formula & symmetry & case & method & remark & result \\
\hline
AuNiSn(001) surface & I4/mmm, No. 139 & thickness t = 12.5 Å & GGA-PBEsol & - & D(E) averaged from about 0.2 eV below to about 0.2 eV above E$_{F}$ 0.680 states/eV per atom \\
VTaC$_{2}$ & - & (11$\bar{2}$0) slab, parent-cubic {110} orientation, with a thickness of about 9 Å & r²SCAN & - & D(E) averaged from about 0.2 eV below to about 0.2 eV above E$_{F}$ 0.412 states/eV per atom \\
AgCuAl(010) surface & Imm2, No. 44 & thickness t = 6.3 Å & GGA-PBE & - & D(E) averaged from about 0.2 eV below to about 0.2 eV above E$_{F}$ 0.305 states/eV per atom \\
Cu3Al & Pmmn & - & PBEsol+D3(BJ) & - & D(E) averaged from about 0.2 eV below to about 0.2 eV above E$_{F}$ 0.329 states/eV per atom \\
ordered PtGe$_{0.5}$Si$_{0.5}$ & - & (100) slab, thickness ≈ 10 Å, indexed as {110} in the underlying tetragonal cell & GGA-PBEsol & - & D(E) averaged from about 0.2 eV below to about 0.2 eV above E$_{F}$ 0.200 states/eV per atom \\
B20 MnSi & P213 & (001) surface, 6.7 Å film & DFT-LDA & - & D(E) averaged from about 0.2 eV below to about 0.2 eV above E$_{F}$ 0.793 states/eV per atom; degree of spin polarisation around E$_{F}$ -18.77 %; maximum site-projected spin moment 2.390 μB \\
PtGe & - & (010) slab, approx. thickness 7 Å, Pd instead of the outermost Pt & GGA-PBE & - & D(E) averaged from about 0.2 eV below to about 0.2 eV above E$_{F}$ 0.409 states/eV per atom \\
TiN(110) surface & - & thickness t = 9.0 Å & GGA-PBE & - & D(E) averaged from about 0.2 eV below to about 0.2 eV above E$_{F}$ 0.409 states/eV per atom \\
MnFe(110) surface & P4/mmm, No. 123 & thickness t = 8.6 Å & GGA-PBE & doubtful & D(E) averaged from about 0.2 eV below to about 0.2 eV above E$_{F}$ 1.847 states/eV per atom \\
Ta$_{3}$B$_{2}$ & P4/mbm, No. 127 & - & GGA-PBE & - & D(E) averaged from about 0.2 eV below to about 0.2 eV above E$_{F}$ 0.282 states/eV per atom \\
fcc Ti(110) surface & - & thickness t = 8.6 Å & GGA-PBE & - & D(E) averaged from about 0.2 eV below to about 0.2 eV above E$_{F}$ 1.435 states/eV per atom \\
TaAl(110) surface & P4/mmm, No. 123 & thickness t = 11.9 Å & SCAN & - & D(E) averaged from about 0.2 eV below to about 0.2 eV above E$_{F}$ 0.526 states/eV per atom \\